formula; symmetry; theory; heat of formation [eV per atom]
CdZnSe2; R3m; optB88-vdW; -0.65